{"formula": "methylated a-SiO₂ (SiOCH model) with 2.8 Si-CH₃ and 1.4 OH per nm²", "case": "reaction C4H12NSi* + NH3 → C4H14N2Si + H* at a full inhibitor layer of bis(dimethylamino)dimethylsilane (bound by SiMe2(NMe2)2 + H* → SiC4H12N* + C2H7N; 0.7 per nm²), 1.45 nm² supercell", "xc": "HSE06-D3(BJ)//r2SCAN+rVV10", "remark": "r2SCAN+rVV10 missed its lab check on layers' densities and losses; one patch of a glass that a learned potential made; the slab may have a lower form", "surface reaction barrier starting from the adsorbed state [eV]": 1.52, "ETS − E(separated reactants) [eV]": 1.16, "reaction energy with the products still adsorbed, referenced to the separated reactants [eV]": 0.21, "overall reaction energy, separated reactants to separated products [eV]": 1.24, "energy of desorption of the volatile product [eV]": 1.03}
{"formula": "Cl-capped silicon (100)-(2×1) surface, one Cl on each atom of the dimers", "case": "reaction Cl* + aniline → NHPh* + HCl, 1.18 nm² supercell", "xc": "rev-vdW-DF2//r2SCAN+rVV10", "remark": "r2SCAN+rVV10 missed its lab check on barriers; the saddle may be that of another motion", "surface reaction barrier starting from the adsorbed state [eV]": 0.84, "ETS − E(separated reactants) [eV]": 0.49}